Within MACE-MPA-0 (machine-learned potential), the Ca-Eu compound CaEu (space group No. 187) is found to have an average volume per atom of 42.8 Å3/atom. The (010) surface of GeSi5 (space group Imm2) (17.4 Å film, hydrogen-capped) was studied in PBE+D2, where its electron affinity (EA) equals 3.74 eV. Ge2SeSnTe2 (space group No. 156) was studied in PET-OMAD-S (machine-learned potential), where its C44 equals 35.24 GPa, its Poisson's ratio (Hill) equals 0.242, its polycrystalline P-wave velocity equals 3.402 km/s, its transverse wave speed cT in a polycrystalline solid equals 1.984 km/s and its elastic Debye temperature θD equals 220.5 K. sodium tantalum niobium oxide (Na2TaNbO6) (space group No. 148) was studied in PET-OMat-S (machine-learned potential), where its average volume per atom equals 12.3 Å3/atom.